At the r²SCAN+rVV10 level, the reaction SiH3Cl → SiH3* + Cl* on amorphous HfO2 with 6.7 OH per nm² (1.19 nm² cell) (remark: one patch of a glass that a learned potential made; other bonds change too) shows a product-state length of the newly formed Si–O bond of 1.63 Å and a product-state length of the newly formed Cl–Hf bond of 2.58 Å.

At the transition-state theory on rev-vdW-DF2//r²SCAN+rVV10 level, the reaction [C8H17O3P]H* + MoCl5 → [C8H17O3P]MoCl4* + HCl at a full inhibitor layer of octylphosphonic acid (bound by OctPO3H2 → PC8H18O3* + ½ H2; 5.0 per nm²), less one molecule per cell, on clean TiN(100) (1.78 nm² periodic slab, gas held at 10 Pa) (remark: not checked against measurements; an unconfirmed saddle; each molecule is taken to wait as the bound ion; the adsorbed precursor is ionized, so this holds only at about one per cell; with estimated vibrations) shows an Arrhenius parameter Ea for the rate constant from the adsorbed state at 400 °C of 1.73 eV and a log10 of the rate constant from the adsorbed state in s⁻¹ at 400 °C of -2.2.

According to transition-state theory on optB88-vdW//r²SCAN+rVV10, the reaction Ru(PhEt)(Et-chd) → Ru(PhEt)* + Et-chd* (Ru(PhEt)(Et-chd) = (1-ethyl-1,4-cyclohexadiene)(ethylbenzene)ruthenium) at a full inhibitor layer of 3-hexyne (bound by hexyne → C6H9* + ½ H2; 2.7 per nm²) on bare Cu(111) (1.48 nm² cell, gas at 10 Pa) (remark: not checked against measurements; a surface atom is drawn up, over an unknown barrier; from a constrained structure, not a true saddle; with estimated vibrations) has an Arrhenius parameter Ea for the rate constant from the adsorbed state at 250 °C of 3.39 eV, a log10 of the rate constant from the adsorbed state in s⁻¹ at 250 °C of -16.8 and a log10 of the reactive sticking coefficient at 250 °C of -28.5.

At the transition-state theory on optB88-vdW//r²SCAN+rVV10 level, the reaction Ru(acac)2(CO)2 → Ru(acac)2(CO)* + CO* (Ru(acac)2(CO)2 = bis(acetylacetonato)dicarbonylruthenium) at a full inhibitor layer of acetic acid (bound by AcOH → C2H3O2* + ½ H2; 7.6 per nm²), less one molecule per cell, on clean (0001) surface of ruthenium (1.57 nm² periodic slab, gas held at 10 Pa) (remark: not checked against measurements; a higher saddle may lie on the way; from a constrained structure, not a true saddle; the inhibitors move aside, over an unknown barrier; the top may be a constrained point on the way into the layer; with estimated vibrations) shows an Arrhenius parameter Ea for the rate constant from the adsorbed state at 250 °C of 2.17 eV, a log10 of the rate constant from the adsorbed state in s⁻¹ at 250 °C of -9.5, a log10 of the reverse rate constant in s⁻¹ at 250 °C of 7.2 and a log10 of the forward rate per site in s⁻¹ at 250 °C, ignoring the reverse reaction of -14.7.

At the transition-state theory on HSE06-D3(BJ)//r²SCAN+rVV10 level, HfCl4 adsorbed on a full inhibitor layer of (dimethylamino)trimethylsilane (bound by SiMe3(NMe2) + H* → SiC3H9* + C2H7N; 2.5 per nm²) on SiO₂(101) (α-cristobalite, 4.9 single SiOH/nm²) (1.63 nm² surface unit cell) (remark: not checked against measurements; with estimated vibrations) shows a log10 of the rate coefficient for molecular desorption in s⁻¹ at 150 °C of 11.9 and a log10 of the rate coefficient for molecular desorption in s⁻¹ at 250 °C of 12.8.

According to optB88-vdW//r²SCAN+rVV10, bis(acetylacetonato)dioxomolybdenum adsorbed on a full inhibitor layer of bis(dimethylamino)dimethylsilane (bound by SiMe2(NMe2)2 → SiC4H12N* + C2H6N*; 1.3 per nm²), less one molecule per cell, on clean (110) surface of tungsten (1.48 nm² surface unit cell) (remark: not checked against measurements) has a molecular ΔE_ads (negative for binding) of -5.30 eV.